Simulation summary

the reaction N2* → 2 N* on Mo(111) | optB88-vdW//rev-vdW-DF2 (remark: the same calculation in rev-vdW-DF2 missed its lab check) | forward barrier Ea,fwd, referenced to the adsorbed reactant: 0.15 eV | transition-state energy referenced to the vapor-phase reactant: -1.11 eV
reaction Ru(cymene)(chd)* → Ru(cyclo[C(C(CH3)2)CHCHC(CH3)CHCH])(chd)* + H* on Ru(0001) precovered with 5.7 NH per nm², 1.59 nm² cell, chd: 1,3-cyclohexadiene, cymene: p-cymene | optB88-vdW//rev-vdW-DF2 (remark: the same calculation in rev-vdW-DF2 missed its lab check on clean surfaces' barriers; the barrier may be too high, as the path starts above the reactants' lowest state) | forward barrier Ea,fwd, referenced to the adsorbed reactant: 1.15 eV